Relaxed structures from a DFT study of W on Si's site at the C core of the basal 30° Shockley partial in SiC (P63mc)

They can include metastable forms and reference structures, such as a clean host or a free molecule. Learned potentials proposed many of the starting structures, and made any amorphous part.

The defect in the dipole's cell (C448Si447W, charge -2), relaxed in r2SCAN:
896
Lattice="19.1785 -20.1684 -0.681 18.2296 20.1684 0.7312 0 0 12.3107" pbc="T T T"
Si 11.774 0.275 0.045
C 19.054 -2.836 0.147
Si 20.817 -2.201 0.126
C 10.14 -0.445 0.124
C 15.383 -0.33 0.06
C 17.265 -17.958 0.195
Si 20.831 -17.333 0.202
C 20.898 -5.355 0.238
Si 19.105 -4.73 0.222
C 13.731 -2.856 0.246
C 24.432 -2.802 0.182
Si 15.479 -2.218 0.172
Si 26.208 -2.139 0.196
C 15.551 -15.436 0.289
C 20.885 -15.441 0.256
Si 19.113 -14.812 0.265
C 19.142 -12.914 0.296
C 24.501 -12.923 0.325
Si 15.587 -12.291 0.327
Si 20.927 -12.293 0.298
C 15.593 -10.405 0.323
C 20.933 -10.399 0.305
Si 17.369 -9.773 0.301
Si 22.715 -9.765 0.327
C 12.034 -7.894 0.348
C 17.361 -7.88 0.28
C 22.706 -7.862 0.318
Si 15.58 -7.259 0.292
Si 20.918 -7.246 0.282
C 15.559 -5.375 0.259
Si 13.775 -4.747 0.295
Si 24.473 -4.698 0.277
C 13.807 -12.906 0.366
C 10.258 -10.394 0.424
C 26.288 -10.401 0.391
Si 12.038 -9.774 0.372
Si 10.255 -7.279 0.407
Si 26.284 -7.213 0.395
C 10.252 -5.411 0.409
C 26.28 -5.3 0.359
Si 10.211 -2.253 0.359
Si 28.071 -9.768 0.457
C 28.066 -7.855 0.48
Si 8.481 -4.787 0.504
Si 29.894 -4.7 0.545
C 31.671 -5.352 0.599
C 8.478 -2.927 0.566
C 29.937 -2.803 0.604
C 3.211 -2.848 0.672
Si 4.991 -2.219 0.659
Si 31.751 -2.192 0.691
C 5.042 -0.326 0.775
C 31.876 -0.299 0.839
Si 3.307 0.314 0.791
Si 8.624 0.259 0.757
Si 35.415 0.322 0.841
Si 30.141 0.344 0.911
C 3.418 2.204 0.883
C 8.824 2.148 1.037
C 30.2 2.24 1.027
Si 7.041 2.797 0.96
Si 33.737 2.844 0.964
C 7.082 4.696 1.013
Si 5.3 5.339 0.976
Si 28.48 2.97 1.143
Si 10.701 5.312 1.147
Si 32.018 5.371 1.071
C 10.695 7.225 1.142
Si 7.112 7.86 1.052
C 28.49 4.825 1.163
Si 26.711 5.418 1.241
C 26.709 7.295 1.232
Si 12.475 7.856 1.214
Si 28.49 7.902 1.172
C 12.467 9.757 1.22
Si 24.927 10.398 1.226
C 24.928 12.277 1.22
C 24.998 2.25 1.314
C 12.501 4.689 1.266
C 23.183 4.751 1.321
Si 16.077 5.347 1.326
Si 21.405 5.371 1.34
C 16.054 7.245 1.285
C 21.385 7.262 1.309
Si 17.828 7.874 1.304
Si 23.155 7.895 1.284
C 17.818 9.763 1.293
C 23.15 9.773 1.266
Si 14.249 10.39 1.264
Si 19.596 10.397 1.293
C 14.253 12.291 1.284
C 19.602 12.289 1.301
Si 12.472 12.922 1.251
Si 17.827 12.914 1.31
Si 23.157 12.906 1.27
C 17.849 14.802 1.342
C 23.17 14.785 1.304
Si 16.079 15.437 1.341
Si 21.408 15.43 1.34
Si 25.075 0.351 1.435
C 14.345 2.19 1.416
C 19.708 2.214 1.422
Si 12.522 2.784 1.351
Si 17.918 2.834 1.42
Si 23.225 2.863 1.369
C 17.867 4.725 1.355
C 16.127 17.331 1.403
Si 17.918 17.964 1.421
C 23.345 -0.299 1.522
Si 19.806 0.318 1.525
C 17.993 19.857 1.501
C 18.059 -0.323 1.558
Si 14.45 0.293 1.583
C 19.925 -17.959 1.727
Si 18.163 -17.33 1.743
C 16.393 -2.848 1.711
C 21.732 -2.825 1.688
Si 18.148 -2.212 1.672
Si 23.502 -2.183 1.685
C 12.687 -0.351 1.666
C 18.214 -15.44 1.798
Si 16.446 -14.809 1.827
Si 21.79 -14.817 1.806
C 21.818 -12.915 1.837
Si 18.253 -12.293 1.839
C 18.26 -10.403 1.84
Si 20.039 -9.77 1.84
C 14.696 -7.884 1.84
C 20.031 -7.873 1.823
Si 18.247 -7.254 1.812
C 18.226 -5.366 1.772
C 23.582 -5.336 1.818
Si 16.439 -4.739 1.779
Si 21.783 -4.72 1.771
C 27.205 -2.723 1.816
Si 12.822 -2.229 1.785
C 16.472 -12.915 1.858
Si 12.926 -12.278 1.914
Si 23.607 -12.296 1.86
C 12.928 -10.401 1.903
C 23.61 -10.396 1.874
Si 14.703 -9.774 1.864
Si 25.394 -9.761 1.92
C 25.388 -7.848 1.923
Si 12.914 -7.266 1.874
Si 23.598 -7.232 1.862
C 12.897 -5.385 1.852
Si 11.116 -4.754 1.933
Si 27.19 -4.656 1.904
C 11.072 -2.851 1.939
Si 9.365 -9.776 1.97
C 9.362 -7.902 1.952
Si 7.588 -7.279 2.021
Si 28.965 -7.224 2.037
C 7.593 -5.41 2.047
C 28.974 -5.319 2.053
Si 5.835 -4.751 2.108
Si 7.646 -2.248 2.138
Si 29.05 -2.16 2.144
Si 32.579 -4.723 2.162
C 5.861 -2.86 2.175
C 32.628 -2.827 2.229
Si 2.342 -2.208 2.223
Si 34.428 -2.201 2.269
C 7.743 -0.356 2.293
C 2.403 -0.315 2.308
Si 0.657 0.32 2.324
Si 5.983 0.291 2.318
Si 27.634 0.549 2.347
C 34.514 -0.308 2.369
Si 32.758 0.33 2.404
Si 4.334 2.822 2.443
C 29.271 -0.295 2.456
C 6.107 2.182 2.465
C 32.842 2.217 2.498
C 4.388 4.717 2.499
Si 9.77 2.731 2.64
Si 31.092 2.859 2.568
C 9.793 4.656 2.648
C 31.124 4.748 2.616
Si 8 5.31 2.576
C 8.009 7.226 2.597
C 27.618 2.367 2.706
Si 29.371 5.415 2.695
C 29.378 7.292 2.703
Si 9.794 7.852 2.667
C 9.787 9.759 2.687
Si 11.569 10.393 2.75
Si 25.852 2.916 2.824
C 25.827 4.788 2.798
Si 13.396 5.328 2.802
Si 24.055 5.394 2.844
C 13.378 7.233 2.767
C 18.722 7.254 2.85
C 24.044 7.279 2.821
Si 15.155 7.865 2.813
Si 20.494 7.882 2.846
Si 25.819 7.901 2.777
C 15.145 9.759 2.809
C 20.486 9.767 2.83
C 25.816 9.774 2.757
Si 16.926 10.393 2.83
Si 22.262 10.4 2.81
C 11.569 12.301 2.775
C 16.931 12.289 2.844
C 22.266 12.286 2.812
Si 15.152 12.915 2.833
Si 20.494 12.914 2.841
C 11.604 2.136 2.89
C 22.359 2.228 2.927
Si 15.241 2.821 2.941
Si 20.579 2.846 2.947
C 15.195 4.714 2.866
C 20.529 4.734 2.89
Si 18.747 5.359 2.887
C 15.176 14.806 2.865
C 20.513 14.798 2.873
Si 18.747 15.435 2.891
C 26.053 -0.249 2.99
Si 22.448 0.334 3.04
C 17.044 2.205 2.968
C 18.788 17.327 2.95
C 15.418 -0.336 3.111
C 20.704 -0.313 3.082
Si 17.156 0.309 3.075
C 19.055 -2.837 3.225
Si 15.494 -2.224 3.239
Si 20.816 -2.201 3.204
C 17.265 -17.958 3.273
Si 20.83 -17.334 3.28
C 20.885 -15.442 3.335
Si 19.113 -14.812 3.343
C 15.567 -5.381 3.334
C 20.898 -5.356 3.316
Si 19.106 -4.731 3.299
C 13.751 -2.873 3.307
C 24.448 -2.789 3.259
Si 26.236 -2.119 3.28
Si 11.783 0.245 3.256
C 15.551 -15.436 3.366
C 13.808 -12.907 3.443
C 19.142 -12.915 3.374
C 24.5 -12.923 3.402
Si 15.587 -12.292 3.403
Si 20.926 -12.293 3.376
C 15.594 -10.407 3.398
C 20.933 -10.399 3.383
Si 12.037 -9.778 3.447
Si 17.37 -9.775 3.378
Si 22.714 -9.766 3.406
C 12.033 -7.899 3.424
C 17.364 -7.882 3.356
C 22.706 -7.864 3.396
Si 15.584 -7.264 3.369
Si 20.919 -7.247 3.36
C 26.282 -5.3 3.435
Si 13.785 -4.76 3.367
Si 24.479 -4.691 3.354
C 10.257 -10.395 3.501
C 26.288 -10.403 3.469
Si 28.07 -9.768 3.535
Si 10.251 -7.291 3.477
Si 26.285 -7.213 3.471
C 10.246 -5.426 3.479
C 28.066 -7.855 3.558
Si 8.475 -4.791 3.582
Si 29.892 -4.701 3.627
Si 10.228 -2.319 3.578
C 31.67 -5.352 3.677
C 8.471 -2.922 3.651
C 3.21 -2.848 3.746
C 29.933 -2.805 3.694
Si 4.99 -2.219 3.733
Si 31.746 -2.188 3.776
C 5.051 -0.328 3.825
C 31.856 -0.296 3.935
Si 3.31 0.312 3.854
Si 8.576 0.259 3.886
Si 35.416 0.322 3.919
Si 30.101 0.352 4.006
C 3.418 2.203 3.961
Si 7.03 2.799 4.043
Si 33.738 2.844 4.041
C 8.809 2.14 4.112
C 30.202 2.238 4.111
C 7.081 4.696 4.091
Si 5.299 5.339 4.055
Si 32.019 5.371 4.149
Si 7.112 7.857 4.13
C 10.213 -0.511 4.151
Si 28.474 2.926 4.23
C 28.485 4.8 4.245
Si 10.7 5.296 4.212
C 10.693 7.215 4.214
Si 28.489 7.902 4.249
C 12.506 4.689 4.331
Si 26.713 5.412 4.319
C 26.71 7.291 4.309
Si 12.474 7.853 4.289
C 12.465 9.755 4.298
C 23.149 9.772 4.343
Si 14.249 10.389 4.342
Si 24.926 10.397 4.304
C 24.926 12.275 4.298
Si 12.471 12.922 4.328
Si 23.157 12.908 4.346
C 24.998 2.259 4.389
Si 12.536 2.79 4.415
Si 23.225 2.864 4.444
C 17.869 4.725 4.433
C 23.182 4.751 4.398
Si 16.079 5.347 4.402
Si 21.405 5.371 4.418
C 16.055 7.245 4.362
C 21.384 7.262 4.386
Si 17.829 7.874 4.382
Si 23.154 7.894 4.361
C 17.818 9.763 4.371
Si 19.597 10.397 4.371
C 14.252 12.29 4.362
C 19.602 12.289 4.379
Si 17.827 12.914 4.388
C 17.849 14.802 4.42
C 23.17 14.788 4.377
Si 16.079 15.437 4.419
Si 21.407 15.43 4.416
Si 25.113 0.368 4.496
C 14.364 2.189 4.484
C 19.711 2.214 4.5
Si 17.921 2.834 4.497
C 16.127 17.331 4.48
Si 17.916 17.964 4.499
C 18.061 -0.323 4.637
C 23.363 -0.29 4.583
Si 14.543 0.292 4.636
Si 19.807 0.318 4.604
C 17.991 19.857 4.581
Si 18.151 -2.211 4.749
C 12.852 -0.374 4.707
C 19.927 -17.961 4.805
Si 18.164 -17.331 4.822
C 18.228 -5.368 4.85
Si 21.784 -4.718 4.848
C 16.397 -2.849 4.788
C 21.735 -2.822 4.764
Si 23.506 -2.175 4.758
C 18.214 -15.441 4.877
Si 16.446 -14.809 4.906
Si 21.79 -14.816 4.885
C 16.472 -12.915 4.936
C 21.819 -12.915 4.915
Si 18.253 -12.294 4.917
Si 23.608 -12.298 4.939
C 18.261 -10.404 4.918
Si 14.709 -9.782 4.942
Si 20.039 -9.771 4.918
C 14.708 -7.9 4.917
C 20.031 -7.874 4.901
Si 18.248 -7.256 4.89
Si 23.598 -7.233 4.938
C 12.931 -5.429 4.927
C 23.583 -5.336 4.892
Si 16.442 -4.742 4.856
C 27.196 -2.733 4.897
Si 12.877 -2.268 4.852
Si 12.927 -12.279 4.991
C 12.93 -10.403 4.98
C 23.61 -10.397 4.952
Si 9.365 -9.778 5.048
Si 25.394 -9.763 4.998
C 9.362 -7.905 5.029
C 25.388 -7.848 5
Si 12.931 -7.293 4.951
Si 11.155 -4.846 4.999
Si 27.188 -4.659 4.983
C 11.172 -3.018 4.992
Si 7.587 -7.281 5.098
Si 28.964 -7.226 5.115
C 7.588 -5.412 5.124
C 28.972 -5.323 5.131
Si 5.828 -4.757 5.186
Si 32.581 -4.725 5.239
Si 7.605 -2.251 5.21
Si 29.021 -2.148 5.224
C 5.84 -2.873 5.252
C 32.633 -2.83 5.305
Si 2.345 -2.208 5.301
Si 34.43 -2.201 5.346
C 7.612 -0.364 5.33
C 2.415 -0.315 5.382
C 34.521 -0.308 5.444
Si 0.662 0.318 5.401
Si 5.923 0.295 5.397
C 29.159 -0.264 5.517
Si 32.77 0.331 5.473
C 6.098 2.184 5.545
Si 4.332 2.826 5.524
C 32.845 2.219 5.575
Si 31.096 2.862 5.642
C 4.388 4.719 5.578
Si 9.797 2.728 5.707
C 9.801 4.65 5.719
C 31.126 4.749 5.693
Si 8.004 5.303 5.652
C 8.011 7.221 5.675
Si 9.794 7.847 5.742
C 27.589 2.37 5.779
Si 29.373 5.417 5.764
C 13.378 7.232 5.842
C 29.378 7.293 5.778
C 9.787 9.756 5.764
C 25.815 9.773 5.835
Si 11.569 10.391 5.827
C 10.252 -0.528 5.919
C 11.648 2.15 5.946
Si 25.837 2.926 5.899
C 15.196 4.714 5.943
C 25.821 4.795 5.877
Si 13.397 5.327 5.878
Si 24.051 5.397 5.922
C 18.722 7.253 5.928
C 24.042 7.28 5.898
Si 15.155 7.864 5.89
Si 20.494 7.882 5.924
Si 25.818 7.9 5.854
C 15.144 9.758 5.886
C 20.486 9.767 5.908
Si 16.925 10.393 5.908
Si 22.263 10.4 5.887
C 11.568 12.3 5.852
C 16.931 12.289 5.922
C 22.266 12.287 5.889
Si 15.152 12.914 5.91
Si 20.495 12.914 5.918
C 15.176 14.805 5.942
C 25.947 -0.287 6.045
C 17.048 2.206 6.046
C 22.362 2.228 6.005
Si 15.246 2.822 6.016
Si 20.581 2.845 6.026
C 20.53 4.734 5.969
Si 18.747 5.358 5.965
C 20.514 14.798 5.951
Si 18.747 15.435 5.969
C 18.789 17.328 6.028
Si 22.459 0.334 6.111
Si 27.589 0.552 6.143
C 15.436 -0.335 6.199
C 20.711 -0.313 6.16
Si 11.888 0.254 6.164
Si 17.167 0.31 6.162
C 19.055 -2.836 6.304
C 24.431 -2.802 6.338
Si 15.506 -2.224 6.321
Si 20.819 -2.201 6.282
C 17.265 -17.958 6.351
Si 20.833 -17.335 6.359
C 15.551 -15.436 6.444
C 20.886 -15.443 6.413
Si 19.114 -14.813 6.421
C 17.366 -7.884 6.435
Si 15.587 -7.267 6.446
Si 20.919 -7.247 6.438
C 15.573 -5.384 6.413
C 20.898 -5.355 6.394
Si 13.792 -4.768 6.445
Si 19.106 -4.731 6.377
Si 24.473 -4.698 6.433
C 13.767 -2.88 6.391
Si 26.207 -2.139 6.351
C 13.807 -12.907 6.521
C 19.142 -12.915 6.452
C 24.504 -12.929 6.48
Si 15.587 -12.293 6.482
Si 20.927 -12.294 6.454
C 15.595 -10.409 6.478
C 20.933 -10.4 6.461
C 26.289 -10.405 6.546
Si 12.039 -9.782 6.527
Si 17.371 -9.776 6.457
Si 22.715 -9.766 6.483
C 12.036 -7.904 6.502
C 22.707 -7.863 6.474
Si 26.284 -7.213 6.55
C 26.28 -5.301 6.515
Si 10.264 -2.34 6.476
C 10.257 -10.397 6.58
Si 28.071 -9.77 6.612
C 28.066 -7.856 6.635
Si 10.252 -7.302 6.558
C 10.249 -5.445 6.552
Si 8.484 -4.792 6.648
Si 29.894 -4.7 6.7
C 8.495 -2.92 6.693
C 31.671 -5.352 6.754
C 3.209 -2.85 6.825
C 29.937 -2.803 6.76
Si 4.989 -2.221 6.815
Si 31.751 -2.192 6.847
Si 8.656 0.22 6.81
C 5.045 -0.332 6.919
Si 3.312 0.311 6.942
C 31.876 -0.299 6.994
Si 35.415 0.322 6.997
C 3.421 2.201 7.042
Si 30.141 0.344 7.067
Si 7.056 2.774 7.114
Si 33.737 2.844 7.12
Si 5.307 5.33 7.133
C 8.852 2.107 7.172
C 30.2 2.24 7.182
C 7.094 4.681 7.168
Si 32.018 5.37 7.227
Si 7.114 7.855 7.208
Si 28.48 2.969 7.298
C 28.49 4.825 7.319
Si 10.703 5.296 7.289
C 10.693 7.214 7.29
Si 28.489 7.9 7.328
C 12.508 4.691 7.409
Si 26.711 5.417 7.396
C 16.054 7.245 7.44
C 26.709 7.293 7.387
Si 12.474 7.851 7.366
Si 23.154 7.894 7.44
C 12.465 9.754 7.375
C 17.818 9.763 7.449
C 23.149 9.772 7.421
Si 14.248 10.389 7.419
Si 19.596 10.397 7.448
Si 24.927 10.397 7.382
C 14.252 12.29 7.439
C 24.928 12.276 7.377
Si 12.471 12.922 7.406
Si 23.157 12.906 7.424
C 24.998 2.25 7.47
Si 12.544 2.794 7.488
Si 23.224 2.863 7.525
C 17.867 4.725 7.511
C 23.182 4.75 7.477
Si 16.077 5.347 7.481
Si 21.405 5.37 7.497
C 21.384 7.262 7.465
Si 17.828 7.874 7.46
C 19.602 12.289 7.456
Si 17.826 12.914 7.465
C 17.849 14.802 7.498
C 23.17 14.784 7.456
Si 16.079 15.437 7.497
Si 21.407 15.429 7.495
Si 25.074 0.351 7.591
C 14.364 2.191 7.559
C 19.71 2.214 7.579
Si 17.92 2.835 7.576
C 16.126 17.331 7.558
Si 17.917 17.963 7.577
C 12.785 -0.362 7.739
C 18.062 -0.322 7.721
C 23.344 -0.299 7.679
Si 14.513 0.294 7.701
Si 19.808 0.319 7.685
C 17.992 19.857 7.658
C 21.731 -2.824 7.845
Si 18.151 -2.211 7.831
Si 23.501 -2.183 7.842
C 19.926 -17.961 7.883
Si 18.164 -17.331 7.899
C 18.228 -5.367 7.928
Si 16.442 -4.74 7.937
Si 21.782 -4.72 7.927
C 16.397 -2.847 7.872
Si 12.855 -2.252 7.913
C 18.214 -15.441 7.954
Si 16.447 -14.81 7.983
Si 21.795 -14.82 7.962
C 16.473 -12.915 8.014
C 21.821 -12.918 7.992
Si 18.254 -12.294 7.995
Si 23.609 -12.299 8.015
C 18.261 -10.404 7.996
C 23.611 -10.398 8.029
Si 14.707 -9.779 8.02
Si 20.04 -9.771 7.996
C 14.703 -7.893 7.995
C 20.032 -7.874 7.979
Si 12.924 -7.282 8.028
Si 18.248 -7.255 7.968
Si 23.597 -7.233 8.017
C 12.919 -5.41 8.004
C 23.582 -5.336 7.974
C 11.13 -2.946 8.018
C 27.205 -2.723 7.971
Si 12.926 -12.279 8.07
C 12.93 -10.403 8.06
Si 9.365 -9.777 8.128
Si 25.394 -9.763 8.074
C 9.363 -7.903 8.112
C 25.387 -7.849 8.078
Si 11.141 -4.81 8.056
Si 27.19 -4.656 8.06
Si 7.59 -7.277 8.176
Si 28.965 -7.225 8.192
C 7.597 -5.404 8.199
C 28.974 -5.319 8.208
Si 5.833 -4.756 8.262
Si 32.579 -4.723 8.317
C 5.86 -2.874 8.323
Si 7.643 -2.252 8.264
Si 29.05 -2.16 8.3
C 7.736 -0.391 8.338
C 32.628 -2.827 8.385
Si 2.343 -2.209 8.378
Si 34.428 -2.201 8.425
C 2.408 -0.317 8.46
C 34.514 -0.308 8.525
Si 0.66 0.318 8.479
Si 6.019 0.279 8.453
Si 27.634 0.549 8.503
C 29.271 -0.295 8.611
Si 32.758 0.33 8.56
C 6.128 2.172 8.62
Si 4.349 2.815 8.599
C 32.841 2.217 8.654
Si 31.092 2.859 8.723
C 4.396 4.711 8.655
Si 8.007 5.299 8.732
Si 9.802 2.72 8.782
C 9.804 4.651 8.797
C 31.124 4.748 8.772
C 8.011 7.219 8.753
Si 9.794 7.847 8.819
C 9.788 9.756 8.841
C 27.618 2.367 8.861
Si 29.371 5.415 8.851
C 13.376 7.232 8.921
C 29.378 7.292 8.859
Si 25.819 7.901 8.932
C 25.816 9.773 8.913
Si 11.569 10.391 8.905
C 11.569 12.3 8.93
C 11.65 2.156 9.02
Si 25.852 2.916 8.98
C 15.193 4.713 9.021
C 20.528 4.734 9.047
C 25.827 4.788 8.953
Si 13.394 5.328 8.958
Si 18.745 5.358 9.044
Si 24.055 5.394 9
C 18.722 7.253 9.006
C 24.044 7.279 8.976
Si 15.154 7.864 8.968
Si 20.494 7.882 9.001
C 15.144 9.758 8.964
C 20.486 9.767 8.985
Si 16.925 10.393 8.986
Si 22.262 10.4 8.965
C 16.93 12.289 8.999
C 22.266 12.285 8.966
Si 15.152 12.914 8.988
Si 20.494 12.913 8.996
C 15.176 14.805 9.02
C 20.513 14.797 9.028
Si 18.747 15.434 9.046
C 26.053 -0.249 9.145
C 17.042 2.205 9.125
C 22.357 2.228 9.083
Si 15.24 2.821 9.097
Si 20.578 2.846 9.104
C 18.788 17.327 9.105
C 20.702 -0.313 9.243
Si 11.896 0.271 9.246
Si 17.148 0.309 9.239
Si 22.447 0.334 9.198
C 15.402 -0.331 9.276
C 17.265 -17.958 9.428
Si 20.835 -17.336 9.434
C 19.052 -2.835 9.385
C 24.448 -2.789 9.414
Si 15.488 -2.22 9.398
Si 20.815 -2.201 9.363
Si 26.236 -2.119 9.435
C 10.368 -0.609 9.375
C 15.552 -15.436 9.521
C 20.887 -15.444 9.489
Si 19.114 -14.813 9.498
C 19.143 -12.915 9.53
Si 20.928 -12.294 9.531
C 20.933 -10.4 9.538
Si 17.37 -9.774 9.534
C 17.363 -7.881 9.513
Si 15.583 -7.262 9.524
Si 20.918 -7.247 9.516
C 15.564 -5.377 9.491
C 20.897 -5.355 9.473
Si 13.78 -4.755 9.524
Si 19.104 -4.73 9.457
Si 24.479 -4.692 9.51
C 13.74 -2.863 9.467
C 13.808 -12.907 9.599
C 24.503 -12.926 9.558
Si 15.587 -12.292 9.56
C 15.594 -10.407 9.556
C 26.289 -10.403 9.623
Si 12.038 -9.776 9.604
Si 22.715 -9.766 9.56
C 12.035 -7.896 9.581
C 22.706 -7.864 9.552
Si 10.255 -7.283 9.635
Si 26.285 -7.213 9.626
C 10.255 -5.412 9.631
C 26.282 -5.301 9.591
Si 10.284 -2.384 9.605
C 10.257 -10.393 9.658
Si 28.071 -9.769 9.689
C 28.066 -7.855 9.712
Si 8.48 -4.782 9.735
C 31.67 -5.352 9.832
Si 29.892 -4.701 9.783
C 8.485 -2.9 9.793
C 29.933 -2.805 9.849
C 3.213 -2.849 9.899
Si 4.997 -2.224 9.882
Si 31.746 -2.188 9.932
C 5.065 -0.333 9.967
Si 3.321 0.309 10.002
C 31.856 -0.296 10.091
Si 35.417 0.322 10.075
C 3.425 2.2 10.114
W 8.877 0.161 10.175
Si 30.101 0.352 10.162
Si 7.059 2.782 10.192
Si 33.738 2.844 10.196
Si 5.306 5.335 10.211
C 8.885 2.212 10.313
C 30.202 2.238 10.266
C 7.091 4.691 10.251
Si 32.019 5.371 10.304
Si 7.114 7.857 10.285
Si 28.475 2.926 10.385
C 28.485 4.8 10.4
Si 10.7 5.3 10.372
C 10.693 7.218 10.368
Si 12.473 7.852 10.445
Si 28.489 7.904 10.406
C 24.998 2.259 10.544
C 12.504 4.693 10.49
Si 26.713 5.412 10.474
C 16.052 7.244 10.519
C 21.384 7.263 10.542
C 26.71 7.291 10.465
Si 17.827 7.874 10.538
Si 23.155 7.895 10.517
C 12.466 9.755 10.453
C 17.818 9.763 10.526
C 23.15 9.773 10.498
Si 14.248 10.389 10.497
Si 19.596 10.397 10.526
Si 24.928 10.398 10.459
C 14.252 12.29 10.517
C 19.602 12.289 10.534
C 24.929 12.278 10.453
Si 12.471 12.922 10.484
Si 17.827 12.914 10.543
Si 23.157 12.905 10.501
C 23.17 14.782 10.531
C 14.355 2.194 10.642
Si 12.533 2.796 10.575
Si 23.225 2.864 10.6
C 17.865 4.724 10.59
C 23.182 4.752 10.554
Si 16.074 5.346 10.56
Si 21.405 5.371 10.574
C 17.85 14.802 10.575
Si 16.079 15.437 10.574
Si 21.408 15.429 10.571
C 16.128 17.331 10.635
C 23.364 -0.291 10.739
Si 25.113 0.368 10.652
C 19.706 2.214 10.658
Si 17.915 2.833 10.655
Si 17.918 17.963 10.654
C 17.994 19.857 10.736
C 18.045 -0.322 10.801
Si 14.49 0.297 10.802
Si 19.797 0.318 10.763
C 21.735 -2.822 10.919
Si 18.141 -2.21 10.909
Si 23.506 -2.176 10.914
C 12.767 -0.343 10.862
C 19.928 -17.961 10.959
Si 18.165 -17.332 10.976
C 18.214 -15.441 11.031
Si 21.791 -14.816 11.038
Si 18.245 -7.254 11.046
C 18.222 -5.365 11.006
C 23.583 -5.336 11.048
Si 16.434 -4.737 11.015
Si 21.784 -4.718 11.003
C 16.383 -2.843 10.951
Si 12.843 -2.233 11.008
Si 16.446 -14.809 11.061
C 16.472 -12.914 11.092
C 21.819 -12.915 11.07
Si 12.926 -12.277 11.147
Si 18.253 -12.293 11.072
Si 23.608 -12.297 11.093
C 12.929 -10.399 11.137
C 18.26 -10.403 11.074
C 23.611 -10.397 11.107
Si 14.706 -9.776 11.097
Si 20.039 -9.77 11.073
C 14.702 -7.891 11.073
C 20.03 -7.873 11.057
Si 12.924 -7.276 11.107
Si 23.598 -7.232 11.093
C 12.917 -5.406 11.085
Si 27.188 -4.659 11.138
C 27.197 -2.733 11.052
Si 9.367 -9.771 11.205
Si 25.394 -9.762 11.152
C 9.366 -7.893 11.189
C 25.388 -7.848 11.155
Si 11.142 -4.798 11.162
C 11.133 -2.947 11.154
Si 7.589 -7.275 11.253
Si 28.964 -7.226 11.27
C 7.592 -5.405 11.279
C 28.972 -5.323 11.286
Si 5.825 -4.763 11.34
Si 32.581 -4.725 11.394
C 5.834 -2.885 11.404
Si 7.599 -2.277 11.395
Si 29.021 -2.148 11.379
C 32.633 -2.83 11.46
Si 2.349 -2.209 11.455
Si 34.43 -2.201 11.501
C 2.423 -0.315 11.536
Si 5.913 0.29 11.544
C 7.555 -0.439 11.62
C 34.521 -0.308 11.599
Si 0.666 0.318 11.555
Si 32.771 0.331 11.628
C 29.159 -0.265 11.672
C 6.106 2.181 11.694
C 32.845 2.219 11.731
Si 4.336 2.826 11.675
C 4.389 4.719 11.732
Si 31.096 2.862 11.797
C 31.126 4.75 11.848
Si 8.005 5.314 11.813
C 8.009 7.229 11.832
C 27.59 2.37 11.934
Si 9.811 2.778 11.903
C 9.805 4.688 11.898
Si 29.373 5.417 11.919
C 29.379 7.293 11.933
Si 9.795 7.85 11.899
C 9.788 9.758 11.919
C 25.821 4.795 12.033
Si 13.391 5.325 12.04
C 13.375 7.231 12.001
Si 15.153 7.864 12.046
Si 25.819 7.902 12.009
C 15.144 9.758 12.042
C 25.817 9.776 11.99
Si 11.57 10.393 11.983
Si 22.262 10.4 12.043
C 11.569 12.3 12.008
C 22.267 12.287 12.045
C 11.633 2.174 12.113
Si 25.838 2.927 12.054
C 15.19 4.712 12.102
C 20.529 4.734 12.124
Si 18.746 5.358 12.12
Si 24.052 5.398 12.077
C 18.722 7.253 12.083
C 24.043 7.282 12.054
Si 20.494 7.882 12.079
C 20.486 9.767 12.063
Si 16.925 10.392 12.063
C 16.931 12.289 12.077
Si 15.152 12.914 12.065
Si 20.495 12.914 12.074
C 15.177 14.805 12.097
C 20.515 14.798 12.106
Si 18.748 15.435 12.124
C 25.947 -0.287 12.2
C 17.036 2.205 12.205
C 22.361 2.228 12.16
Si 15.232 2.819 12.179
Si 20.579 2.845 12.181
C 18.792 17.328 12.183
C 20.71 -0.313 12.314
Si 17.135 0.309 12.324
Si 22.458 0.334 12.265
Si 27.589 0.552 12.298
